Crystal	System	Theory	Remark	Result
the reaction MoF* → Mo* + F* on Mo/Si-terminated tetragonal MoSi2(110)	-	optB88-vdW//rev-vdW-DF2	the same calculation in rev-vdW-DF2 missed its lab check	activation barrier from the adsorbed reactant 0.92 eV
the reaction COH* → OH* + C* on Ni/Si-terminated NiSi(111)	-	r2SCAN+rVV10//rev-vdW-DF2	the same calculation in rev-vdW-DF2 missed its lab check	activation barrier from the adsorbed reactant 0.23 eV
reaction Ru(cymene)(chd)* → Ru(cymene)* + chd* on Ru(0001)	chd: 1,3-cyclohexadiene, cymene: p-cymene	optB88-vdW//rev-vdW-DF2	the same calculation in rev-vdW-DF2 missed its lab check; the path may rise further; only an estimate, as no saddle converged	activation barrier from the adsorbed reactant 1.08 eV; energy of the transition state relative to the gas-phase reactant -0.68 eV
surface decomposition of CH$_{3}$C(CH$_{2}$)NH$_{2}$* to CH$_{2}$C(CH$_{2}$)NH$_{2}$* + H* on the Al termination of θ-CuAl$_{2}$(001)	-	optB88-vdW//rev-vdW-DF2	the same calculation in rev-vdW-DF2 missed its lab check	activation barrier from the adsorbed reactant 1.54 eV; energy of the transition state relative to the gas-phase reactant -0.35 eV
surface reaction Al(CH$_{3}$CH(CH$_{2}$)CH$_{3}$)(Me-amd)(ads) → Al(Me-amd)(ads) + CH$_{3}$CH(CH$_{2}$)CH$_{3}$(ads) on Al$_{3}$Sc(111) (Al/Sc termination)	Me-amd: N,N'-dimethylacetamidinate	rev-vdW-DF2	this method missed its lab check	activation barrier from the adsorbed reactant 1.24 eV
splitting of surface-bound C$_{2}$H$_{4}$ into surface-bound CH$_{2}$CH and one hydrogen adatom on the silicon/titanium-terminated (131) face of C54 TiSi$_{2}$ (a-axis shortest, c-axis longest)	-	rev-vdW-DF2	this method missed its lab check; the barrier may be too low, as DFT didn't follow the whole path	activation barrier from the adsorbed reactant 0.85 eV; energy of the transition state relative to the gas-phase reactant -0.50 eV
the reaction CH2NH* → CHNH* + H* on Al-terminated Al3Ta(110)	-	RPBE//rev-vdW-DF2	-	activation barrier from the adsorbed reactant 0.94 eV; energy of the transition state relative to the gas-phase reactant 0.14 eV
Mo(CH$_{3}$)F$_{5}$* → MoF$_{5}$* + CH$_{3}$* on Mo(321)	-	rev-vdW-DF2	this method missed its lab check; further bonds break past the saddle	activation barrier from the adsorbed reactant 0.00 eV
CH* → C* + H* on Ir(111)	-	rev-vdW-DF2	this method missed its lab check	activation barrier from the adsorbed reactant 1.10 eV
SiCl$_{2}$I(ads) → SiClI(ads) + Cl(ads) on Si-terminated tetragonal WSi$_{2}$(112)	-	rev-vdW-DF2	this method missed its lab check; the saddle has no imaginary mode on a rigid slab	activation barrier from the adsorbed reactant 0.07 eV
formation of Al(CH$_{3}$CH(CH$_{2}$)CH$_{3}$)(Me-amd)* and CH$_{3}$CH(CH$_{2}$)CH$_{3}$* from the surface-bound amidinate complex Al(CH$_{3}$CH(CH$_{2}$)CH$_{3}$)2(Me-amd) on the Al/Ni-terminated (110) facet of NiAl	Me-amd: N,N'-dimethylacetamidinate	RPBE//rev-vdW-DF2	the reactant is unbound in this method, so this means little	activation barrier from the adsorbed reactant 0.33 eV
detachment of acac from BH in BHOC(CH$_{3}$)(CHC(CH$_{3}$)(O))* on Rh(211), with both fragments remaining adsorbed	acac: acetylacetonate	rev-vdW-DF2	this method missed its lab check; a bond is so stretched that an adsorbate may be little more than its pieces; further bonds break past the saddle	activation barrier from the adsorbed reactant 0.51 eV
CH$_{3}$N(C)CH$_{2}$CN(CH)CH$_{3}$* → CH$_{3}$N(C)CH$_{2}$CNCH$_{3}$* + CH* on Ni(111)	-	optB88-vdW//rev-vdW-DF2	the same calculation in rev-vdW-DF2 missed its lab check	activation barrier from the adsorbed reactant 0.42 eV
SiCl$_{2}$I(ads) → SiClI(ads) + Cl(ads) on Si-terminated PtSi(011) (axes b < a < c)	-	optB88-vdW//rev-vdW-DF2	the same calculation in rev-vdW-DF2 missed its lab check	activation barrier from the adsorbed reactant 0.37 eV
H abstraction from adsorbed 1,3-CHD by the W(110) surface to form cyclo[CH$_{2}$CHCHCHCHCH]* and H*	chd: 1,3-cyclohexadiene	RPBE//rev-vdW-DF2	-	activation barrier from the adsorbed reactant 0.22 eV; energy of the transition state relative to the gas-phase reactant -0.91 eV
reaction Co(tmeda)Cl* → CoCl* + tmeda* on Co/Si-terminated CoSi(100)	tmeda: tetramethylethylenediamine	RPBE//rev-vdW-DF2	the barrier may be far too high, as the path may not begin at the reactant's lowest pose; DFT didn't follow the whole path	activation barrier from the adsorbed reactant 0.75 eV
surface dissociation step CH$_{3}$CHNCH$_{3}$* + * → CH$_{3}$CNCH$_{3}$* + H* on Al/Rh-terminated RhAl(110)	-	optB88-vdW//rev-vdW-DF2	the same calculation in rev-vdW-DF2 missed its lab check	activation barrier from the adsorbed reactant 0.29 eV; energy of the transition state relative to the gas-phase reactant -0.87 eV
the reaction Al(C2H5)3Cl* → Al(C2H5)2Cl* + C2H5* on Al-terminated γ-TiAl(110)	-	optB88-vdW//rev-vdW-DF2	the same calculation in rev-vdW-DF2 missed its lab check; only an estimate, as no saddle converged	activation barrier from the adsorbed reactant 0.42 eV